Al₂O₃ layer on the 4H-SiC(0001) surface, Al atom (bonded to 1 H at 1.76 Å and 4 O at 1.78 to 1.96 Å; bonded to the added H; 1.6 Å into the amorphous Al2O3 from the interface at the Si face (0001) of 4H-SiC) at interstitial H (charge -1; 2.8 Å into the amorphous Al2O3 from the interface at the Si face (0001) of 4H-SiC) in a stack | PBEsol ΔSCF on HSE06 geometries (remark: atoms' shifts narrowly missed their lab check; one small model of the interface; includes a wider rearrangement of the stack; atoms move off their sites; the frozen core made Al's shifts 12% off in test molecules) | Al 2p chemical shift relative to the same atom in the absence of the defect: -1.04 eV | Al 2p initial-state shift referenced to the same atom without the defect: -0.95 eV | final-state contribution to the Al 2p core-level shift relative to the same atom without the defect: -0.09 eV
amorphous In-Ga-Zn oxide (In:Ga:Zn = 2:3:1), In atom (with a share of the trapped electrons; neighbours O at 2.09, 2.16, 2.31 and 2.54 Å; nearest metal In at 2.83 Å; 4.63 Å from the defect) at interstitial H (charge -1; as a hydroxyl; nearest metals In at 2.6 Å, Ga at 2.6 Å, In at 2.7 Å, Ga at 2.8 Å and In at 2.8 Å) | LAK ΔSCF on r²SCAN geometries (remark: not checked against measurements; a learned potential made the glass; metals trap two of the electrons, and in HSE06 such forms are almost never as stable as charge +1; includes a lasting rearrangement of the glass; without the cell's charged background, about 0.2 eV higher per unit of positive charge) | In 3d core-level shift (CLS) from the mean In binding energy in the pristine film: -0.09 eV
bulk BAs (F-43m) in which Ge substitutes for 6.25% of the B (N_Ge = 2.3×10²¹ cm⁻³), non-SOC calculation, ordered array of neutral impurities, host at its undoped r2SCAN lattice constants | HSE06 on r²SCAN geometries (remark: this method missed its lab check; the Fermi level is uncertain) | Fermi energy measured from the top of the valence band: 2.073 eV
In_Hf point defect close to the interface of amorphous HfO₂ on amorphous InGaZn₄O₇, interface 2, depth 0.6 Å into a-HfO₂, 7 oxygen neighbors | r2SCAN (remark: one site in one model; shallow levels aren't counted) | energetically favored charge state with the Fermi level at the top of the valence band of amorphous InGaZn₄O₇: 1 e | stable charge state with the Fermi level at the conduction band minimum of a-InGaZn₄O₇: -1 e
amorphous InGaO_x (In/Ga = 1/2), 9 non-hydroxyl O atoms (those within 4 Å of the defect) at interstitial H (charge -1; as a hydroxyl; nearest metals Ga at 2.4 Å, Ga at 2.4 Å, Ga at 2.5 Å, In at 2.6 Å and Ga at 3.1 Å) | r2SCAN (remark: not checked against measurements; a learned potential made the glass; metals trap two of the electrons, and in HSE06 such forms are almost never as stable as charge +1; includes a lasting rearrangement of the glass; without the cell's charged background, about 0.2 eV higher per unit of positive charge) | average initial-state O 1s core-level binding energy shift relative to the same atoms in the defect-free structure: -0.11 eV
copper (Cu) [Fm3̄m], Mn_Cu–F_Cu defect pair, 108-site cell, d = 4.00 Å (sites 3.57 Å apart), no host neighbours in common | r2SCAN | relaxation volume difference ΔΩ_rel (pair minus sum of isolated defects): 0.1 Å³ | largest shift in position of any host atom: 0.07 Å | q_Bader(Mn): 0.71 e | minimum Mn-Cu distance: 2.55 Å | distance of the manganese atom from its nominal lattice position: 0.00 Å | q_Bader(F): -0.75 e
clean (101̄0) surface of wurtzite ZnO, reacted ClF3 (split into ClF2 (on O and Zn) and F (on Zn)), coverage 0.75 × 10¹⁴ cm⁻² | r²SCAN on r²SCAN+rVV10 geometries (remark: other products may be lower) | adsorbate-induced vacuum level shift relative to the adsorbate-free surface: 0.18 eV
beta-silicon nitride, Mg(Si)-Si(N) pair, lowest-energy configuration for each charge state | r2SCAN (remark: not checked against measurements) | relaxation volume of the defect with charge 0: 7.2 Å³
amorphous In-Ga-Zn oxide (In:Ga:Zn = 2:1:2), In atom (bonded to 6 O; 3.17 Å from the defect) at an O vacancy holding two H (charge +2; as one H on metal and a hydroxyl; the missing O was bonded to 2 In and 1 Zn; nearest metals In at 1.8 Å, Zn at 2.5 Å, Zn at 2.7 Å, In at 2.8 Å and Zn at 3.2 Å) | HSE06 on r²SCAN geometries (remark: such values missed their lab check, which had only other elements; a learned potential made the glass; the structure isn't a minimum in HSE06; includes a lasting rearrangement of the glass) | C_Q (e²qQ/h) of ¹¹⁵In: -274 MHz
amorphous InZnO_x (In/Zn = 1/5), Zn atom (neighbours O at 1.93, 2.00 and 2.07 Å; H at 1.62 Å; nearest metal Zn at 2.57 Å; 1.62 Å from the defect) at an O vacancy holding one H (charge +1; as H on metal; the missing O was bonded to 4 Zn; nearest metals Zn at 1.9 Å, Zn at 2.0 Å, Zn at 2.1 Å, Zn at 3.1 Å and Zn at 3.1 Å) | LAK on r²SCAN geometries (remark: such values missed their lab check; a learned potential made the glass) | ⁶⁷Zn quadrupolar coupling constant C_Q: 19.0 MHz | EFG tensor asymmetry: 0.32
h-BN [P63/mmc], N on B's site next to a vacancy of B, at the measured lattice, charge 0, spin 1/2, about Cs symmetry, nucleus: N with 2 B at 1.38 to 1.40 Å, 2.47 Å from the atom with the most spin | PBEsol on HSE06 geometries | isotropic part of the nitrogen-14 hyperfine tensor: 91.8 MHz | ¹⁴N anisotropic hyperfine constant b (A∥ = a + 2b): 18.6 MHz | ¹⁴N NQCC: 0.94 MHz | atomic spin population (Voronoi partitioning): 0.392 electrons
La_Ta substitution in the TiN(001)/amorphous Ta₂O₅/TiN(001) sandwich containing 5.2 extra O per nm², distance to the outermost electrode plane 2.9 Å, interface 1, neighbours: 1 N, 6 O, sheet density 8.6×10¹³ cm⁻² | PBEsol (remark: one site in one model; includes a wider rearrangement of the stack; another form of the defect shifts it differently; only its sign was checked against measurements) | ΔΦe, positive for increasing effective work function: 0.01 eV
an extra Pt atom in amorphous Si3N4, Fermi level at mid-gap | DD-PBE0 on r²SCAN geometries (remark: not checked against measurements; a learned potential made the glass; the guest binds to a flaw of the glass in some cells) | preferred charge state: 0.00 e
orthorhombic Hf0.5Zr0.5O2 between TiN(111) electrodes with 5.6 more O per nm², O atom (bonded to 1 Hf at 2.07 Å and 3 Ti at 2.09 to 2.34 Å; 2.9 Å from the defect's centre; 1.3 Å outside the electrode's outer plane that the polarization points towards) at Cl on N's site (0.9 Å into the electrode from the electrode's outer plane that the polarization points towards) in a stack | r²SCAN ΔSCF (remark: atoms' shifts narrowly missed their lab check; one small model of the interface; the oxide has a head-to-head domain wall; the oxide's binding energies are probably too high) | O 1s XPS peak position in binding energy (EF = 0, calibrated to one measured peak): 531.39 eV
Ru(0001), with a full layer of H in fcc hollows, Ru atom (in a molecule with no bond to the surface; bonded to 10 C) of intact adsorbed Ru(EtCp)2, coverage 0.99 per nm² | PBEsol ΔSCF on r²SCAN+rVV10 geometries (remark: not checked against measurements; a charge-transfer final state, so the main line may lie higher; less sure for a transition metal in a compound) | core-level Ru 3d5/2 binding-energy shift (relative to Ru bonded to 10 C in gaseous Ru(EtCp)2, after adding the adsorbate-free surface's work function): -0.57 eV
low-density a-InGaZnO₄ (ρ = 5.24 g/cm³), O atom (neighbours Ga at 1.85 Å (which has 4 O), Zn at 1.95 Å (4 O), In at 2.01 Å (5 O)), undefected host, quenched structure no. 6, broadening width 1 eV, energies corrected to reproduce the experimental peak in ZnO | r²SCAN with half a core hole (remark: not checked against measurements; a learned potential made the glass) | O K-edge XAS peak cross-section (1st of 3 peaks): 0.91 Mb | O K-edge absorption cross section at the 2nd of 3 peaks: 1.30 Mb | oxygen K-edge X-ray absorption cross section at peak 3 of 3: 0.53 Mb